At the DFT-HSE06 level, substitutional Nb on the Ta site (Nb_Ta) (15-fold site) in Ta₄Cr₃ (space group Cmmm, #65) (1 in every 16 substituted) shows a DOS near E_F (about ±0.4 eV) of 0.550 states/eV per atom.